First-principles data

## CoMg₃Y in P2₁/m
r2SCAN results
field gradient Vzz (Y): 5.42 ×10²¹ V/m²
field gradient's asymmetry (Y): 0.60
field gradient Vzz (Co): -2.88 ×10²¹ V/m²
field gradient's asymmetry (Co): 0.87
quadrupole coupling size (Co): 29.3 MHz
highest NQR line (Co): 5.76 MHz

## CoMgLa₂Te in P4/mmm
r2SCAN+rVV10 results
field gradient Vzz (Te): 5.95 ×10²¹ V/m²
field gradient's asymmetry (Te): 0.00

## U₃Cs₂S₈ in C2/m
r2SCAN+rVV10 results
field gradient Vzz (Cs): -7.79 ×10²¹ V/m²
field gradient's asymmetry (Cs): 0.24
quadrupole coupling size (Cs): 0.646 MHz
highest NQR line (Cs): 0.138 MHz

## Rh₂TiMg in P4/mmm
r2SCAN results
field gradient Vzz (Mg): -0.03 ×10²¹ V/m²
field gradient Vzz (Ti): 1.40 ×10²¹ V/m²
field gradient's asymmetry (Ti): 0.00
quadrupole coupling size (Ti): 8.35 MHz
highest NQR line (Ti): 1.79 MHz
field gradient Vzz (Rh): -3.80 ×10²¹ V/m²

## Nd₄GeO₈ in Pnma
r2SCAN results
field gradient Vzz (Ge): 2.54 ×10²¹ V/m²
field gradient's asymmetry (Ge): 0.32
quadrupole coupling size (Ge): 12.0 MHz
highest NQR line (Ge): 1.99 MHz

## Ca5ZnO6 in C2/m
r2SCAN results
field gradient Vzz (Zn): -0.67 ×10²¹ V/m²
field gradient's asymmetry (Zn): 0.29
quadrupole coupling size (Zn): 1.97 MHz
highest NQR line (Zn): 0.582 MHz

## SrCaGe in Pnma
r2SCAN results
field gradient Vzz (Sr): 2.89 ×10²¹ V/m²
field gradient's asymmetry (Sr): 0.56
quadrupole coupling size (Sr): 21.3 MHz
highest NQR line (Sr): 3.47 MHz
field gradient Vzz (Ca): 0.81 ×10²¹ V/m²
field gradient's asymmetry (Ca): 0.40

## Be₂TlNaF₆ in C2/c
r2SCAN results
field gradient Vzz (Na): 1.09 ×10²¹ V/m²
field gradient's asymmetry (Na): 0.45
quadrupole coupling size (Na): 2.73 MHz
highest NQR line (Na): 1.41 MHz
field gradient Vzz (Tl): 3.48 ×10²¹ V/m²
field gradient's asymmetry (Tl): 0.05

## Rh₂Ca₂Li in Immm
r2SCAN results
field gradient Vzz (Li): -0.29 ×10²¹ V/m²
field gradient's asymmetry (Li): 0.45
quadrupole coupling size (Li): 0.276 MHz
highest NQR line (Li): 0.143 MHz
field gradient Vzz (Ca): 2.82 ×10²¹ V/m²
field gradient's asymmetry (Ca): 0.84

## TiIn₂KBr₆ in P-1
r2SCAN+U+rVV10 results
field gradient Vzz (K): 1.49 ×10²¹ V/m²
field gradient's asymmetry (K): 0.15
quadrupole coupling size (K): 2.18 MHz
highest NQR line (K): 1.09 MHz
field gradient Vzz (In): -2.80 ×10²¹ V/m²
field gradient's asymmetry (In): 0.34

## δ-MgB₂H₈
r2SCAN results
field gradient Vzz (Mg): 0.28 ×10²¹ V/m²
field gradient's asymmetry (Mg): 0.53
quadrupole coupling size (Mg): 1.35 MHz
highest NQR line (Mg): 0.385 MHz
field gradient Vzz (B): 0.42 ×10²¹ V/m²
field gradient's asymmetry (B): 0.75

## C₁₆H₁₈ClN₃O in P-1
r2SCAN+rVV10 results
field gradient Vzz (O): -14.6 ×10²¹ V/m²
field gradient's asymmetry (O): 0.46
quadrupole coupling size (O): 9.07 MHz
highest NQR line (O): 2.62 MHz
field gradient Vzz (Cl): 34.2 ×10²¹ V/m²
field gradient's asymmetry (Cl): 0.09

## Zn₂O₂F₄ in C2/m
r2SCAN+rVV10 results
field gradient Vzz (Zn): 4.06 ×10²¹ V/m²
field gradient's asymmetry (Zn): 0.02
quadrupole coupling size (Zn): 12.0 MHz
highest NQR line (Zn): 3.59 MHz
field gradient Vzz (O): 14.3 ×10²¹ V/m²
field gradient's asymmetry (O): 0.02

## Sn₈FeLa₄ in Pmm2
r2SCAN results
field gradient Vzz (Fe): 1.33 ×10²¹ V/m²
field gradient's asymmetry (Fe): 0.62

## C₈H₁₆MnN₆O₈ in P2₁/c
r2SCAN+rVV10 results
field gradient Vzz (Mn): 1.61 ×10²¹ V/m²
field gradient's asymmetry (Mn): 0.74
quadrupole coupling size (Mn): 12.9 MHz
highest NQR line (Mn): 3.55 MHz

## Fe₂Zr₅ in C2/c
r2SCAN results
field gradient Vzz (Fe): 5.57 ×10²¹ V/m²
field gradient's asymmetry (Fe): 0.79

## NpMgPbO₆ in P-31c
r2SCAN results
field gradient Vzz (Pb): 1.06 ×10²¹ V/m²
field gradient's asymmetry (Pb): 0.00
field gradient Vzz (Mg): 0.32 ×10²¹ V/m²
field gradient's asymmetry (Mg): 0.00
quadrupole coupling size (Mg): 1.54 MHz
highest NQR line (Mg): 0.462 MHz

## Np₃AgK₄O₁₂ in Im-3m
r2SCAN+U results
field gradient Vzz (K): 0.18 ×10²¹ V/m²
field gradient's asymmetry (K): 0.00
quadrupole coupling size (K): 0.267 MHz
highest NQR line (K): 0.133 MHz
field gradient Vzz (Ag): 0.00 ×10²¹ V/m²

## GaZnCu₂Sr in Imm2
r2SCAN results
field gradient Vzz (Sr): -0.70 ×10²¹ V/m²
field gradient's asymmetry (Sr): 0.65
quadrupole coupling size (Sr): 5.13 MHz
highest NQR line (Sr): 0.826 MHz
field gradient Vzz (Zn): 2.78 ×10²¹ V/m²
field gradient's asymmetry (Zn): 0.11

## C3H14N2O11S2U in P2/c
r2SCAN+rVV10 results
field gradient Vzz (N): 1.99 ×10²¹ V/m²
field gradient's asymmetry (N): 0.33
quadrupole coupling size (N): 0.982 MHz
highest NQR line (N): 0.818 MHz
field gradient Vzz (U): 103 ×10²¹ V/m²
field gradient's asymmetry (U): 0.01

## AlCa₃N₃ in Cmcm
r2SCAN results
field gradient Vzz (Al): 6.81 ×10²¹ V/m²
field gradient's asymmetry (Al): 0.54
quadrupole coupling size (Al): 24.2 MHz
highest NQR line (Al): 6.89 MHz

## BiLaO₃ in R3c
r2SCAN results
field gradient Vzz (La): 18.3 ×10²¹ V/m²
field gradient's asymmetry (La): 0.00
quadrupole coupling size (La): 91.3 MHz
highest NQR line (La): 19.6 MHz
field gradient Vzz (Bi): -48.2 ×10²¹ V/m²
field gradient's asymmetry (Bi): 0.00

## MnCuTeSe in R3m
r2SCAN+rVV10 results
field gradient Vzz (Cu): -3.08 ×10²¹ V/m²
field gradient's asymmetry (Cu): 0.04
quadrupole coupling size (Cu): 16.4 MHz
highest NQR line (Cu): 8.20 MHz
field gradient Vzz (Mn): 1.44 ×10²¹ V/m²
field gradient's asymmetry (Mn): 0.08

## Os₂ZrBa₃O₉ in P6₃/mmc
r2SCAN results
field gradient Vzz (Zr): 1.69 ×10²¹ V/m²
field gradient's asymmetry (Zr): 0.00
quadrupole coupling size (Zr): 7.19 MHz
highest NQR line (Zr): 2.16 MHz